Calculated properties

With DFT-r2SCAN, we obtain for a Ga atom (bonded to 4 O; 3.79 Å from the defect) at interstitial H (charge +1; as a hydroxyl; nearest metals Zn at 2.5 Å, Ga at 2.5 Å, Ga at 2.5 Å, Ga at 2.6 Å and Zn at 2.8 Å) in amorphous gallium zinc oxide with an atomic Ga:Zn ratio of 1:1 (remark: such values missed their lab check; a learned potential made the glass; includes a lasting rearrangement of the glass; the sign means little, as η is near 1) a C_Q(⁷¹Ga) of 9.9 MHz and an asymmetry ηQ of the quadrupole coupling tensor of 0.97.

Calculations on the reaction Al(C2H5)(Cp)* → Al(C2H5)* + (Cp)* on Al-terminated Ni2Al3(10-11) with harmonic transition-state theory on r2SCAN+rVV10//rev-vdW-DF2 (remark: the same calculation in rev-vdW-DF2 missed its lab check on barriers; an adsorbate's ring lies on the surface, and has nearly left its metal; the saddle has no imaginary mode on a rigid slab) yield a log10 of the forward rate coefficient in s⁻¹ at 200 °C of 11.8, a log10 of the forward rate coefficient in s⁻¹ at 300 °C of 11.9 and a log10 of the forward rate coefficient in s⁻¹ at 400 °C of 12.0.

Calculations on a Ga atom (bonded to 4 O; 3.81 Å from the defect) at an O vacancy (charge +2; the missing O was bonded to 3 In and 1 Ga; nearest metals In at 2.2 Å, Ga at 2.2 Å, In at 2.3 Å, In at 2.5 Å and In at 3.3 Å) in amorphous indium gallium oxide with an atomic In:Ga ratio of 3:1 with HSE06 on r2SCAN geometries (remark: such values missed their lab check; a learned potential made the glass; the structure isn't a minimum in HSE06) yield a C_Q(⁷¹Ga) of 13.7 MHz.

Calculations on the gas-phase reaction MoO2(acac)2 + cyclo[NHSiH2NHSiH2] → MoO2(NHSiH2NHSiH2OC(CH3)(CHC(O)(CH3)))(acac) (second reactant: a molecular model of a silazane ring of two Si; surface modeled: silicon nitride; acac: acetylacetonate) with transition-state theory with Eckart tunneling on ωB97M-V//ωB97X-D3(BJ) (ωB97X-V for some structures) (remark: not checked against measurements; another of the model's groups binds in the highest saddle, which may lie too low; a structure keeps a stray imaginary mode; part of the path wasn't followed, so the barrier may be higher) yield a log₁₀ reaction probability per collision (100 °C, high-pressure limit) of -10.6, a log₁₀ reaction probability per collision (200 °C, high-pressure limit) of -9.8, a log₁₀ reaction probability per collision (300 °C, high-pressure limit) of -9.4 and a log₁₀ reaction probability per collision (400 °C, high-pressure limit) of -9.0.

With TASK, we obtain for N on O's site near the interface of amorphous Al2O3 on amorphous InGaZn4O7 (5.2 Å into the amorphous Al2O3 from interface 1, at a site bonded to 3 Al) (remark: one site in one model; a metastable level in HSE06; the same calculation in HSE06 missed its lab check) an ε(+1/0) − E_VBM, a-InGaZn4O7 of 0.95 eV and an ε(0/-1) − E_VBM, a-InGaZn4O7 of 1.20 eV.

Calculations on an ordered monolayer of the phosphonic acid C4H11O3P (R-PO(OH)2 → RPO3H* + ½ H2, R = butyl) on clean Pt(111) (5 molecules per nm², 1 per cell) with rev-vdW-DF2 (remark: this kind of calculation missed its lab check; such tilts were far too large; includes a rearrangement of the surface) yield a tail-group tilt (from surface normal) of 38 deg.

With PBEsol on r2SCAN geometries, we obtain for Fe diffusion by exchange with a vacancy in TaC (space group Fm-3m) (on Ta's site, paired with a vacancy of Ta) (remark: not checked against measurements) a solute–vacancy binding enthalpy at 0 K (positive when the pair is bound) of -0.05 eV.

With DD-r2SCAN, we obtain for Ge on Si's site next to interstitial H in beta-Si3N4 (space group P63/m) (net spin 1 μB at charge 0 and 0 μB at charge -1) (remark: it has rearranged away from the named sites; one charge is never the lowest (negative U); such values missed their lab check) a vertical emission energy for radiative electron capture at charge state 0 of 2.74 eV, a vertical photoionisation energy for electron release from charge state -1 of 5.04 eV, a vertical emission energy for radiative hole capture at charge state -1 of 1.91 eV and a vertical valence-band-to-defect transition energy, initial charge 0 of 4.21 eV.

Calculations on an N vacancy with added H near the interface of Si3N4 on the polar faces of GaN (6.0 Å into the GaN from interface 2, the N face, (000-1), of GaN against Si3N4) with DFT-r2SCAN (remark: one site in one model; a metastable level in HSE06; the passivant doesn't stay bonded at the defect; the same calculation in HSE06 missed its lab check) yield a (+2/+1) charge transition level above the VBM of GaN of 1.80 eV.

With DFT-HSE06, we obtain for the Ga–Zn complex (Ga_As–Zn_Ga) in zinc-blende GaAs (charge 0, spin 1/2, about Cs symmetry, nucleus: Ga with 1 Ga at 2.40 Å and 3 As at 2.44 to 2.49 Å, 2.4 Å from the atom with the most spin) (remark: probably depends on the cell's size; rough, as it's sensitive to the k-mesh; the isotropic part lacks core polarization) an A_iso(⁶⁹Ga) of -75.6 MHz and a b(⁶⁹Ga) (axial hf term, A∥ = a + 2b) of -1.42 MHz.

Calculations on the aqueous cleavage of the Si-C bond of SiF3-CH2NH2 (a cluster model of a low-k film, as made or after a plasma) by F⁻ (3 further explicit waters, etchant at 1 mol/L, associative path) with LC-ωPBE-D3(BJ)/SMD//B3LYP-D4 (remark: this method missed its lab check) yield a ΔG of the reactant complex vs. separated reactants (25 °C) of 37.8 kJ/mol, a G(first intermediate, adduct) − G(separated reactants) at 25 °C of -44.4 kJ/mol, a Gibbs free energy of TS2 (Si–F bond formation) relative to the separated reactants at 25 °C of -11.7 kJ/mol, a free energy of intermediate 2 (an adduct) with respect to the isolated reactants at 25 °C of -34.6 kJ/mol, a Gibbs energy of the third transition state relative to the separated reactants (Si-C breaks and 3 H transfers, 25 °C) of 83.5 kJ/mol and a Gibbs energy ΔG of the post-reactive complex relative to the reactants at infinite separation (25 °C) of -124.9 kJ/mol.

Calculations on an O atom (bonded to 3 Ga; 3.33 Å from the defect) at interstitial H (charge -1; as a hydroxyl; nearest metals Ga at 2.4 Å, Zn at 2.5 Å, Zn at 2.5 Å, Ga at 2.6 Å and Ga at 2.7 Å) in amorphous gallium zinc oxide with an atomic Ga:Zn ratio of 5:1 with DFT-r2SCAN (remark: not checked against measurements; a learned potential made the glass; metals trap two of the electrons; includes a lasting rearrangement of the glass; without the cell's charged background, about 0.2 eV higher per unit of positive charge; with the core hole its sign may differ) yield an initial-state O 1s core-level shift (CLS) from the mean O binding energy in the defect-free film of 0.82 eV and a defect-induced initial-state shift in the O 1s binding energy of the same atom of 0.61 eV.

Calculations on the reaction As(CH3)3(g) → As(CH3)2* + CH3* (dissociative adsorption; As(CH3)2 goes to the As atom and CH3 to the In atom) at two bonded surface atoms (bare In and bare As) on clean InAs (110) facet (1.57 nm² cell) with r2SCAN+rVV10 yield a ΔE_ZPE of the intrinsic activation barrier (adsorbed state → TS) of -0.10 eV, a ΔZPE of the transition state relative to the separated reactants of -0.04 eV, a ZPE(adsorbed state before reaction) − ZPE(separated reactants) of 0.05 eV and a zero-point correction to ΔE_rxn, from the separated reactants to the product of -0.01 eV.

Calculations on the N–vacancy complex (N_O–V_O) in cubic Y2O3 (in the lowest form on its migration path) with DFT-PBEsol (remark: a rival form or path lies close; not checked against measurements) yield a V_rel (q = -1, EF = VBM) of 4.9 Å^3 and a relaxation volume of the defect with charge -1, electron chemical potential at the CBM of 0.8 Å^3.

With LAK ΔSCF on r2SCAN geometries, we obtain for an O atom (of a hydroxyl; neighbours Zn at 1.96 Å (which has 4 O), Zn at 2.18 Å (5 O), In at 2.28 Å (6 O); H at 1.000 Å; 1.0 Å from the defect) at interstitial H (charge -1; as a hydroxyl; nearest metals Zn at 2.5 Å, Zn at 2.7 Å, In at 2.8 Å, Zn at 2.8 Å and In at 3.1 Å) in amorphous indium zinc oxide with an atomic In:Zn ratio of 1:2 (remark: a learned potential made the glass; it may ionize in a larger cell; metals trap two of the electrons, and in HSE06 such forms are almost never as stable as charge +1; includes a lasting rearrangement of the glass; without the cell's charged background, about 0.2 eV higher per unit of positive charge) an O 1s BE shift vs. mean O BE of the defect-free film of 1.34 eV.

Calculations on a surface Mo atom (bonded to 10 Mo, and to Si of the adsorbate; level with the adsorbate-free surface's top heavy atom; one of 2 alike) beside reacted SiH3 (split into SiH (on Mo) and 2 × H (on Mo)) on clean Mo(110) (coverage 0.89 per nm²) with RPBE ΔSCF on r2SCAN+rVV10 geometries (remark: its lab check passed, but had no case like this; other products may be lower) yield a BE(Mo 3d5/2) relative to the Fermi edge with single-line experimental calibration of 227.60 eV and a XPS chemical shift of Mo 3d5/2 from the substrate component of -0.29 eV.

With DFT-r2SCAN, we obtain for the Al–Li complex (Al_Ga–Li_Ga) in wurtzite GaN (net spin 1 μB at charge -1 and 0 μB at charge -2) (remark: this method missed its lab check) a (−/2−) charge transition level above the VBM of 0.70 eV and a (−/2−) charge transition level below the CBM of 1.66 eV.

With r2SCAN+rVV10, we obtain for Si(OEt)4 adsorbed on bare wurtzite ZnO(10-10) (coverage 0.54 per nm², intact) (remark: not checked against measurements) an adsorption energy E_ads (negative = exothermic) of -2.91 eV.

With rev-vdW-DF2, we obtain for the reaction SiCl4* → SiCl3* + Cl* on Si-terminated NiSi2(111) precovered with 5.2 Cl per nm² (1.15 nm² cell) (remark: this method missed its lab check on clean surfaces' barriers) an ETS − EIS, with the adsorbed reactant as initial state of 1.30 eV, a reverse barrier referenced to the products adsorbed separately of 1.52 eV and a transition-state energy relative to the gas-phase reactant of 0.76 eV.

With r2SCAN on r2SCAN+rVV10 geometries, we obtain for the reaction Si-C + HBr → Si-Br + H-C of one molecule with one Si-C bond in amorphous Si42C10O64 cell representing H-free SiOC with 9 at.% C (mean over 3 typical bonds) (remark: the same calculation in r2SCAN+rVV10 missed its lab check on reaction energies; the glass is a bond-switching model) an overall reaction energy from the free gas molecule and guest-free glass to the product (negative if downhill) of 1.49 eV.

With DFT-r2SCAN, we obtain for a substitutional Ag impurity at the Al site (Ag_Al) in 2H-AlN (net spin 3 μB at charge +1 and 2 μB at charge 0) (remark: such values missed their lab check) a luminescence band width at 0 K for capture of an electron by the defect with charge +1 of 0.42 eV.

With r2SCAN+rVV10 on rescaled rev-vdW-DF2 geometries, we obtain for Rh substituting for one Cu atom at a depth of 3.6 Å in Cu(100) (remark: the same calculation in rev-vdW-DF2 missed its lab check on pure metals) a substitution energy E_sub (Rh on the Cu site, elemental solid reference states) of -0.01 eV and an E_segr from a like site at 5.4 Å depth to this site (negative if exothermic) of 0.01 eV.

Calculations on the reaction of H3O⁺(aq) with the Y2O3 model cluster Y(OH)2(H2O)-OY(OH)2(H2O) that hydrolyzes the Y–O bond (3 further explicit waters, etchant at 1 mol/L, hydrolysis) with PBE0-D3(BJ)/SMD//B3LYP-D4 (remark: this method missed its lab check; includes the metal's uptake of water; the metal may hold too few waters; forms with a further bridge, which can be much lower, were left out) yield a G(TS) − ΣG(isolated reactants) for Y–O bond cleavage at 25 °C of -75.3 kJ/mol and a Gibbs energy ΔG of the post-reactive complex relative to the reactants at infinite separation (25 °C) of -89.9 kJ/mol.

Calculations on a C atom (bonded to 3 H and Al; one of 3 alike) of intact adsorbed AlMe3 on 4H-SiC(0001), with one OH on each top Si atom (coverage 1.02 per nm²) with r2SCAN on r2SCAN+rVV10 geometries (remark: an idealized termination) yield a Bader effective charge of carbon in the ground state of -0.67 e, a Bader charge on C in the core-hole state, including the charge of the hole of -1.34 e, an adsorbate Bader electron gain in the core-hole state (overstates charge transfer) of 0.07 and an initial-state C 1s CLS range over like atoms (max − min) of 0.35 eV.

With HSE06 ΔSCF on r2SCAN geometries, we obtain for the O atom (of those within 4 Å) whose 1s level changes most at an O vacancy (charge 0) in amorphous InGaZnO_x (In/Ga/Zn molar ratio 4/2/3) (remark: not checked against measurements; a learned potential made the glass; some sites may ionize in a larger cell; some sites include a lasting rearrangement of the glass) a ΔEB(O 1s) relative to the O average in the defect-free film (mean of the 4 sites coordinated to 1 In, 1 Ga and 1 Zn) of -0.48 eV.

Calculations on Na-doped CdTe (F-43m, 9.0×10²⁰ cm⁻³, 6.25% of Cd sites substituted) (periodic array of neutral dopants, at the undoped r2SCAN+rVV10 lattice, no spin-orbit coupling) with HSE06 on r2SCAN geometries (remark: not checked against measurements) yield a root-mean-square matrix element for hole scattering by dopants, multiplied by the cell volume, at wavevector transfer 0.68 Å⁻¹ and 0.19 eV from the band edge of 45 eV Å³.

With r2SCAN+rVV10, we obtain for a regular Hf-O bond near the interface of the (100) face of orthorhombic HfO2 on amorphous SiO2 (0.6 Å into the orthorhombic HfO2 from interface 1, total charge 0, reaction: Hf-O + HF → Hf-F + H-O) (remark: one path at one site in one model; not checked against measurements) a forward activation energy of 0.43 eV, a reverse barrier of 0.47 eV and an energy of reaction (final minus initial state) of -0.04 eV.

With harmonic transition-state theory on RPBE//rev-vdW-DF2, we obtain for the H-transfer step from adsorbed CHCHCHCHCHCHO to the Rh(100) surface, CHCHCHCHCHCHO* → CHCHCCHCHCHO* + H* a log10 of the forward rate coefficient in s⁻¹ at 200 °C of 6.7, a log10 of the forward rate coefficient in s⁻¹ at 300 °C of 7.8, a log10 of the forward rate coefficient in s⁻¹ at 400 °C of 8.6 and a common logarithm of the rate constant of the back reaction in s⁻¹ per site, at 300 °C and unit coverages of 7.2.

With DFT-HSE06, we obtain for the N–vacancy complex (N_O–V_Al) in θ-Al2O3 (charge +1, spin 1/2, on the Al site with 4 O at a mean 1.77 Å and the O site with 3 Al at a mean 1.83 Å, about C1 symmetry, nucleus: O with 4 Al at 1.87 to 2.00 Å, 2.34 Å from the atom with the most spin) an isotropic hyperfine interaction with the oxygen-17 nucleus of -11.3 MHz, a ¹⁷O dipolar hyperfine coupling T (A∥ = a_iso + 2T) of -4.38 MHz, a ¹⁷O CQ of 2.42 MHz, an asymmetry of the EFG tensor of 0.76, a spin density integrated over the atom's Voronoi cell of 0.022 electrons and a local s-channel spin population (PAW-sphere projection) of 0.002 electrons.

Calculations on the metal atom (of those within 4 Å) whose 1s level changes most at interstitial H (charge +1) in amorphous InGaZnO_x (In/Ga/Zn molar ratio 3/2/1) with DFT-r2SCAN (remark: such values missed their lab check; a learned potential made the glass; some sites include a lasting rearrangement of the glass) yield a mean abs(C_Q) of ⁶⁷Zn for 4 sites with Zn as that atom of 33.6 MHz, a lowest absolute value of C_Q(⁶⁷Zn) across 4 Zn-occupied sites of 11.5 MHz, a maximum magnitude of the ⁶⁷Zn quadrupolar coupling constant C_Q over 4 sites where that atom is Zn of 53.7 MHz, a 1σ spread in the magnitude of C_Q(⁶⁷Zn) across 4 Zn sites of 20.0 MHz, a gallium-71 quadrupolar coupling magnitude C_Q averaged across 16 sites where the atom is gallium of 19.2 MHz and a ⁷¹Ga QCC magnitude (C_Q), min. of 16 sites where the metal is Ga of 12.3 MHz.

Calculations on a Pbcn HfO2 (010) slab in vacuum (6 cation layers) (indexed on a 4.9 × 5.7 × 5.2 Å cell, with 1 H2O taken up on each face per 25 Å² cell) with r2SCAN+rVV10 (remark: not checked against measurements; it may have no barrier to the lower form; only metastable) yield an energy measured from the monoclinic (P21/c) bulk and a reservoir of free H2O at 0 K of 324.4 meV per cation and a relative energy (vs. this slab's lowest-energy structure found) of 87 meV per cation.

Calculations on Zn on Ge's site in rutile GeO2 (space group P42/mnm) (charge 0, spin 1, about Cs symmetry, nucleus: O with 2 Ge at 1.87 to 1.91 Å and 1 Zn at 1.97 Å, 3.07 Å from the atom with the most spin) with DFT-HSE06 yield a principal component of A(¹⁷O) with the smallest absolute value of 5.52 MHz, an intermediate-magnitude principal value of the ¹⁷O hyperfine tensor of 6.07 MHz, a largest-magnitude principal value of the ¹⁷O hyperfine tensor of -79.0 MHz and a core-polarization contribution to the ¹⁷O isotropic hyperfine coupling constant of 23.9 MHz.